DFT results

r2SCAN gives tetragonal Fe7Co4Ni3 (space group P4/mmm, no. 123) a density of states within about 0.4 eV of the Fermi level of 0.615 states/eV per atom, a spin polarisation near the Fermi level of -57.52 % and a largest spin moment on one atom of 3.141 μB.
revTPSS predicts that a neutral W vacancy defect (Vac_W) in tetragonal WGe2 (space group I4/mmm, no. 139) (27-atom cell) has a density of states within about 0.4 eV of the Fermi level of 0.244 states/eV per atom.
PBEsol gives Rh3Co4Ru5 (space group C2) a density of states within about 0.4 eV of the Fermi level of 1.185 states/eV per atom, a spin polarisation near the Fermi level of -2.77 %, a largest spin moment on one atom of 1.142 μB and an energy of mixing from RhCo3 and RhRu3 in the P-6m2 structure of 40.85 meV/atom.
LAK predicts that Ba substituting for La in LaPt5 (space group P6/mmm) (25% Ba) has a density of states within about 0.4 eV of the Fermi level of 0.608 states/eV per atom.